We ran r2SCAN+rVV10 on a single Ag adatom on Rh(100) (remark: the program warned about an electronic state) and found that its shortest interatomic distance to Rh at the top of the lowest hopping barrier is 2.62 angstrom, its perpendicular height at the transition state for the most favourable hop, referenced to the clean surface's highest atom is 2.20 angstrom, its net atomic charge from Bader analysis at the saddle of the easiest hop is 0.13 e and its adatom local spin magnetic moment, magnitude, by Hirshfeld analysis at the saddle of the minimum-barrier hop is 0.00 μB.